Computed values

rhombohedral Ta5Nb2 (R-3m, no. 166) / PET-OMAD-S (machine-learned potential) (remark: without LO-TO splitting) / highest Γ-point phonon frequency: 181 1/cm
MgCd2ZnSe4 (Amm2) / r2SCAN (remark: without LO-TO splitting) / highest Γ-point phonon frequency: 293 1/cm
yavapaiite-type SrGeP2O8 (C2/m, no. 12), ε_[010] = -0.5%, uniaxial / r2SCAN / frequency of the lowest Γ-point optical mode (negative values denote imaginary frequencies): 59.80 1/cm / orientationally averaged electronic relative permittivity εr,∞: 2.800 / n_avg (long-wavelength limit, mean over directions): 1.673
monoclinic CaIn4Sb2 (C2/m, no. 12) / PET-MAD-S 1.6 (machine-learned potential) / modulus of rigidity (Hill average): 12.01 GPa / VRH Young's modulus: 32.41 GPa / frequency of the highest optical mode at Γ in the computed cell: 186.3 1/cm / Hill-averaged Poisson ratio: 0.349 / longitudinal acoustic velocity (polycrystalline average): 2.846 km/s / transverse elastic wave velocity in the polycrystal: 1.372 km/s